Compound  Functional  Remark  Log10 of the backward rate constant in s⁻¹ (300 °C, per site at unit coverages)
CH₂N(a) → CH₂(a) + N(a) on Ti₅Si₃(0001)-Si/Ti  harmonic transition-state theory on RPBE//rev-vdW-DF2  the program warned about an electronic state; an adsorbed atom has sunk below the surface  -17.9
reaction MoCp(CO)(NO)* → MoCp(NO)* + CO* on Mo(111)  harmonic transition-state theory on RPBE//rev-vdW-DF2  further bonds break past the saddle  10.0